Crystal; Space group; Case; Method; Remark; Result
CaSc2O4; Pnma; -; r2SCAN meta-GGA; -; "first-order pressure coefficient of the electronic gap -0.3 meV/GPa; theoretical slope of E_g versus the natural logarithm of volume 0.05 eV; theoretical volume deformation potential of the minimum direct band gap 0.05 eV; hydrostatic bulk modulus 156 GPa"
ordered SrPt2Ga0.5Al1.5; P-4m2; -; r2SCAN meta-GGA; -; "average partial charge on strontium by Bader partitioning 1.42 e; average partial charge on platinum by Bader partitioning -2.20 e; average partial charge on gallium by Bader partitioning 0.44 e; average partial charge on aluminum by Bader partitioning 1.83 e"
Ti(HAsO4)2·H2O; P21/c; -; HSE06 hybrid DFT; -; theoretical band gap 4.98 eV
BaMg3Pt2; C2/m; -; r2SCAN meta-GGA; -; "shortest Mg–Pt distance 2.61 angstrom; shortest Ba–Pt distance 3.40 angstrom"
Ag7FeF12; R-3; -; r²SCAN+U; -; formation enthalpy -1.51 eV per atom
CuHgInTe3; Cm; -; r²SCAN+rVV10; -; "In 5p PDOS per atom integrated over occupied states 1.7; Te 5s PDOS per atom integrated over occupied states 1.8; centroid of the occupied Te 5s PDOS (E_F = 0) -11.75 eV; Te 5p PDOS per atom integrated over occupied states 4.6; centroid of the occupied Te 5p PDOS (E_F = 0) -3.16 eV"
Tl2Sc2US6; C2/m; -; r²SCAN+rVV10; -; "m_e* (DOS) 4.9 m0; effective DOS N_c (T = 300 K) 2.7e+20 per cm³; ΔE to next CB (same spin) 0.23 eV; hole eff. mass 11 m0; hole DOS mass m_dh 9.8 m0; effective DOS N_v (T = 300 K) 7.7e+20 per cm³"
Sm3Ir; Pnma; -; r2SCAN meta-GGA; -; total spin moment without the 4f contribution (with SOC) 0.15 μB per formula unit
Rb2CoMnCl6; R-3m; -; HSE06 hybrid DFT; -; "magnitude of the largest Mn magnetic moment within atomic spheres 4.46 μB; magnitude of the largest Co magnetic moment within atomic spheres 2.67 μB"
Ba2CoNpO6; Fm-3m; -; r²SCAN+U; -; "distance to the convex hull 0.0 meV atom⁻¹; density 7.61 g/cm3; heat of formation with spin-orbit effects included -2.996 eV per atom"
Sr2Cu3AgGe4; P-4m2; -; r2SCAN meta-GGA; -; "single-crystal elastic constant C11 122 GPa; single-crystal elastic constant C12 41.5 GPa; single-crystal elastic constant C13 61.0 GPa; single-crystal elastic constant C33 124 GPa; single-crystal elastic constant C44 41.7 GPa; single-crystal elastic constant C66 33.0 GPa"
Li2TlScCl6; R-3; -; r²SCAN+rVV10; -; "average partial charge on lithium by Bader partitioning 0.91 e; average partial charge on thallium by Bader partitioning 0.80 e; average partial charge on scandium by Bader partitioning 2.02 e; average partial charge on chlorine by Bader partitioning -0.77 e"
Ba4Ir; I41/amd; -; r2SCAN meta-GGA; -; density 5.13 g/cm3
Ce6PSe3S2; C2/m; -; r2SCAN meta-GGA; -; "zz component of the P electric-field-gradient tensor in its principal axis system 0.13 ×10²¹ V/m²; (V_xx − V_yy)/V_zz at the P site 0.29; zz component of the S electric-field-gradient tensor in its principal axis system 0.15 ×10²¹ V/m²; (V_xx − V_yy)/V_zz at the S site 0.04; magnitude of the S quadrupole coupling constant 0.251 MHz; highest S NQR frequency 0.125 MHz"
BaAgMgF6; C2/m; -; r2SCAN meta-GGA; -; "first-order pressure coefficient of the electronic gap -8.6 meV/GPa; theoretical slope of E_g versus the natural logarithm of volume 0.43 eV; theoretical volume deformation potential of the minimum direct band gap 0.62 eV; volume scaling exponent of the magnetic moment -0.05; hydrostatic bulk modulus 49.9 GPa"
Tl3ErBr6; C2; -; r²SCAN+rVV10; 4f levels left out; "distance to the convex hull 39 meV atom⁻¹; density 5.59 g/cm3; heat of formation with spin-orbit effects included -1.347 eV per atom"
U2Mo3Ge4; P21/c; -; r2SCAN meta-GGA; -; "average partial charge on uranium by Bader partitioning 1.28 e; average partial charge on molybdenum by Bader partitioning 0.29 e; average partial charge on germanium by Bader partitioning -0.85 e"
PrRu4As12; Im-3; 99Ru Mössbauer spectrum; r2SCAN meta-GGA; -; "isomer shift (IS) at the Ru site relative to Ru metal -0.38 mm/s; electric quadrupole interaction parameter eQV_zz for ruthenium 0.52 mm/s; zz component of the Ru electric-field-gradient tensor in its principal axis system 6.71 ×10²¹ V/m²; (V_xx − V_yy)/V_zz at the Ru site 0.00"
Ta2Fe7; Fmmm; -; r2SCAN meta-GGA; -; "saturation magnetization 1.52 T; spin polarization at E_F -11 %"
EuZn11; I41/amd; -; r2SCAN meta-GGA; -; magnetic moment per atom 0.00 μ_B/atom
NbPOCl8; Pnma; -; r²SCAN+rVV10; -; formation enthalpy -1.47 eV per atom
CrMnCo2; I4/mmm; -; r2SCAN meta-GGA; -; "ε_2^inter(0.5 eV) 32; ε_2^inter(0.75 eV) 34; ε_2^inter(1 eV) 47; ε_2^inter(1.25 eV) 36; ε_2^inter(1.5 eV) 29; ε_2^inter(2 eV) 34"
C34H28O2; P-1; -; HSE06 hybrid DFT; -; "theoretical E_g (direct) 3.97 eV; theoretical band gap with SOC 3.97 eV"
LaNiGa6; P4/mmm; -; r2SCAN meta-GGA; -; formation enthalpy -0.52 eV per atom
stannite Ag2CdSnSe4; -; -; r²SCAN with spin–orbit coupling; -; r2SCAN-calculated gap including spin-orbit effects 0.12 eV
Na2(NH3)8P3H3; P21/m; -; r²SCAN+rVV10; -; formation enthalpy -0.36 eV per atom
Ruddlesden-Popper Ba2RuO4; -; -; r2SCAN meta-GGA; -; Weiss constant θ 401 K
Cr2V4S9; C2/c; -; r2SCAN meta-GGA; -; "shortest V–S distance 2.36 angstrom; shortest Cr–S distance 2.37 angstrom"
ordered SrHf0.25Ti0.75O3; Cmmm; -; r²SCAN with spin–orbit coupling; -; "spin splitting ΔE_VB 0.00 meV; valence-band spin-splitting constant 0.00 eV Å; spin-orbit-induced spin splitting in the conduction band 0.00 meV; k-linear conduction-band spin-splitting coefficient 0.00 eV Å"
Ru2Rh4Pt3; C2/m; -; r2SCAN meta-GGA; -; "CIE L* 91; CIELAB red-green coordinate a* 0.00; CIELAB b* 2; CIE 1976 a,b chroma 2"
BaMg3Zn; P21/m; -; r2SCAN meta-GGA; -; "real part of the dielectric constant at a wavelength of 633 nm -13; Im(ε) at 633 nm 17"
Tl3Sr2USe6; C2/m; -; HSE06 hybrid DFT; -; theoretical band gap 1.73 eV